Q: What does HSE06 on r2SCAN geometries give for an O atom (bonded to 2 In and 2 Zn; 3.13 Å from the defect) at an O vacancy holding two H (charge 0; as two H on metals; the missing O was bonded to 4 In; nearest metals In at 1.9 Å, In at 2.1 Å, In at 2.4 Å, In at 2.6 Å and In at 3.4 Å) in amorphous In-Zn-O with In:Zn = 2:1 (remark: such values missed their lab check; a learned potential made the glass)?
A: The quadrupole coupling C_Q of ¹⁷O is 2.38 MHz.

Task: estimate the r2SCAN result for an O atom (bonded to 3 In and 1 Ga; 3.81 Å from the defect) at an O vacancy (charge +2; the missing O was bonded to 4 In; nearest metals In at 1.8 Å, In at 2.3 Å, In at 2.5 Å, In at 2.8 Å and Ga at 3.5 Å) in amorphous In-Ga-O with In:Ga = 2:1 (remark: such values missed their lab check; a learned potential made the glass; includes a lasting rearrangement of the glass; the sign means little, as η is near 1).
Answer: quadrupole coupling C_Q of ¹⁷O -2.45 MHz and field-gradient asymmetry η 0.97

Q: What does HSE06 on r2SCAN geometries give for an O atom (bonded to 2 In and 2 Ga; 3.46 Å from the defect) at interstitial H (charge +1; as a hydroxyl; nearest metals Ga at 2.3 Å, Ga at 2.4 Å, In at 2.5 Å, Ga at 3.0 Å and In at 3.0 Å) in amorphous In-Ga-O with In:Ga = 1:2 (remark: such values missed their lab check; a learned potential made the glass)?
A: The quadrupole coupling C_Q of ¹⁷O is 1.63 MHz.

Q: What does HSE06 on r2SCAN geometries give for an O atom (bonded to 1 In and 3 Zn; 3.62 Å from the defect) at an O vacancy holding two H (charge 0; as two H on metals; the missing O was bonded to 3 In and 1 Zn; nearest metals In at 2.0 Å, Zn at 2.3 Å, In at 2.5 Å, In at 2.5 Å and Zn at 2.6 Å) in amorphous InGaZnO_x (In/Ga/Zn molar ratio 2/1/3) (remark: such values missed their lab check; a learned potential made the glass)?
A: The quadrupole coupling C_Q of ¹⁷O is 2.97 MHz.

Task: estimate the r2SCAN result for an O atom (bonded to 2 Ga and 1 Zn; 3.26 Å from the defect) at interstitial H (charge +1; as a hydroxyl; nearest metals Zn at 2.4 Å, Ga at 2.4 Å, Ga at 2.5 Å, Zn at 2.6 Å and Ga at 2.7 Å) in amorphous Ga-Zn-O with Ga:Zn = 2:1 (remark: such values missed their lab check; a learned potential made the glass).
Answer: quadrupole coupling C_Q of ¹⁷O 5.91 MHz and field-gradient asymmetry η 0.33

Q: What does LAK on r2SCAN geometries give for an O atom (bonded to 1 In and 2 Zn; 3.05 Å from the defect) at an O vacancy holding one H (charge +1; as H on metal; the missing O was bonded to 1 In, 1 Ga and 2 Zn; nearest metals Zn at 1.9 Å, Zn at 2.0 Å, Ga at 2.1 Å, In at 2.4 Å and In at 3.3 Å) in amorphous InGaZnO_x (In/Ga/Zn molar ratio 2/3/1) (remark: such values missed their lab check; a learned potential made the glass)?
A: The quadrupole coupling C_Q of ¹⁷O is 4.21 MHz.

Task: estimate the r2SCAN result for an O atom (neighbours Ga at 1.91 Å (which has 4 O), In at 2.08 Å (4 O), In at 2.22 Å (5 O), In at 2.38 Å (6 O); 2.84 Å from the defect) at an O vacancy holding one H (charge +1; as H on metal; the missing O was bonded to 4 In; nearest metals In at 2.1 Å, In at 2.2 Å, In at 2.6 Å, In at 2.6 Å and In at 3.7 Å) in amorphous In-Ga-Zn oxide (In:Ga:Zn = 3:1:1) (remark: such values missed their lab check; a learned potential made the glass).
Answer: quadrupole coupling C_Q of ¹⁷O -2.74 MHz and field-gradient asymmetry η 0.69

Task: estimate the r2SCAN result for an O atom (bonded to 1 In, 1 Ga and 1 Zn; 3.38 Å from the defect) at interstitial H (charge -1; as a hydroxyl; nearest metals In at 2.4 Å, In at 2.6 Å, Zn at 2.6 Å, Zn at 2.8 Å and Ga at 2.9 Å) in a-InGaZnO4 (cooling rate 270 K/ps) (remark: such values missed their lab check; a learned potential made the glass; it may ionize in a larger cell; metals trap two of the electrons, and in HSE06 such forms are almost never as stable as charge +1; includes a lasting rearrangement of the glass).
Answer: quadrupole coupling C_Q of ¹⁷O 4.63 MHz and field-gradient asymmetry η 0.48